- NaBaAgGeSe4 (I-4): DFT (r2SCAN) hole effective mass (harmonic mean over directions) 1.081 m_0
- NaTaN2 (I-42d): DFT (r2SCAN) hole effective mass (harmonic mean over directions) 1.449 m_0
- Ac2AlInTe4 (Pm): DFT (PBEsol) hole effective mass (harmonic mean over directions) 0.265 m_0, Hill-averaged shear modulus GH 27.63 GPa, isotropic Young's modulus in the Voigt–Reuss–Hill (VRH) scheme 69.58 GPa, highest zone-center phonon frequency of the computed cell 266.2 1/cm, formation energy referenced to the P21/m phases of AcAlTe2 and AcInTe2 8.704 meV per atom, Poisson's ratio (Hill) 0.259
- NaLaSeS (C2/m): DFT (PBEsol) hole effective mass (harmonic mean over directions) 0.783 m_0, Hill-averaged shear modulus GH 22.64 GPa, isotropic Young's modulus in the Voigt–Reuss–Hill (VRH) scheme 56.75 GPa, highest zone-center phonon frequency of the computed cell 228.6 1/cm, formation energy referenced to the R-3m phases of NaLaSe2 and NaLaS2 5.012 meV per atom, Poisson's ratio (Hill) 0.253
- Ca4AsPO (I4mm): DFT (PBEsol) (remark: doubtful: two programs disagree under PBEsol) hole effective mass (harmonic mean over directions) 0.372 m_0
- NaYPoTe (R-3m): DFT (r2SCAN) hole effective mass (harmonic mean over directions) 0.309 m_0
- MgSnN2 (Cm): DFT (LDA) (remark: doubtful) hole effective mass (harmonic mean over directions) 1.438 m_0
- Ca4Al3GaAs4O4 (P1): DFT (r2SCAN) hole effective mass (harmonic mean over directions) 0.765 m_0
- B2NP (Pmc21): DFT (PBEsol) hole effective mass (harmonic mean over directions) 0.268 m_0, Hill-averaged shear modulus GH 217.3 GPa, isotropic Young's modulus in the Voigt–Reuss–Hill (VRH) scheme 498.4 GPa, Poisson's ratio (Hill) 0.147, calculated Vickers hardness (empirical relation) 32.82 GPa
- SiSTe (P21/c): BEEF-vdW hole effective mass (harmonic mean over directions) 1.910 m_0
- LiMnBr4 (I-4): hybrid DFT (HSE06) (remark: doubtful) hole effective mass (harmonic mean over directions) 2.184 m_0
- Sr2Y2AgAuSe2Te4 (Amm2): HLE16 hole effective mass (harmonic mean over directions) 0.508 m_0
- InAlO3 (R3c): DFT (r2SCAN) hole effective mass (harmonic mean over directions) 2.735 m_0, Hill-averaged shear modulus GH 109.4 GPa, isotropic Young's modulus in the Voigt–Reuss–Hill (VRH) scheme 275.5 GPa, elastic stiffness constant C11 402.0 GPa, elastic stiffness constant C12 163.7 GPa
- Na2AgAsSe4 (I-4): DFT (r2SCAN) hole effective mass (harmonic mean over directions) 1.880 m_0
- GaAl2BN4 (I-42m): mBJ hole effective mass (harmonic mean over directions) 0.684 m_0
- NaLaHf2O6 (R3): hybrid DFT (HSE06) (remark: doubtful) hole effective mass (harmonic mean over directions) 3.763 m_0
- Ga2Al2Sb3As (Pmm2): DFT (r2SCAN) hole effective mass (harmonic mean over directions) 0.138 m_0
- CdHgZn2Te4 (I-4): TASK hole effective mass (harmonic mean over directions) 0.213 m_0
- Li2HgSiSe4 (I-42m): DFT (r2SCAN) hole effective mass (harmonic mean over directions) 1.314 m_0
- AlRhF6 (R-3): N12 (remark: doubtful) hole effective mass (harmonic mean over directions) 6.928 m_0
- BaHBr2 (P2/m): N12 (remark: doubtful) hole effective mass (harmonic mean over directions) 0.991 m_0
- MgLu2O4 (Fd-3m): AM05 hole effective mass (harmonic mean over directions) 1.113 m_0
- CsAg2I3 (Immm): DFT (PBEsol) hole effective mass (harmonic mean over directions) 0.526 m_0, Hill-averaged shear modulus GH 7.36 GPa, isotropic Young's modulus in the Voigt–Reuss–Hill (VRH) scheme 19.87 GPa, Poisson's ratio (Hill) 0.350, aggregate compressional wave velocity VP 2.403 km/s
- Mg4SSe2Te (P-4m2): DFT (r2SCAN) hole effective mass (harmonic mean over directions) 0.696 m_0, Hill-averaged shear modulus GH 17.08 GPa, isotropic Young's modulus in the Voigt–Reuss–Hill (VRH) scheme 45.91 GPa, elastic stiffness constant C11 78.85 GPa, elastic stiffness constant C12 28.23 GPa